{"formula": "the reaction Mo(CH2CHCH2)4* + O* → Mo(CH2CHCH2)3(CH2CHCH)* + OH* on Mo(110) precovered with 9.1 O per nm²", "case": "1.75 nm² cell", "xc": "optB88-vdW//rev-vdW-DF2", "remark": "the same calculation in rev-vdW-DF2 missed its lab check on clean surfaces' barriers", "activation energy relative to the separately adsorbed reactants [eV]": 1.62}